DFT results

At the r2SCAN with semicore states level, an O atom (bonded to 2 In, 1 Ga and 1 Zn at 1.94 to 2.19 Å) in amorphous phase of InGaZnO4 (270 K/ps quench) (pristine structure from quench run 5) (remark: such values missed their lab check; a learned potential made the glass) shows a quadrupole coupling C_Q of ¹⁷O of 0.86 MHz.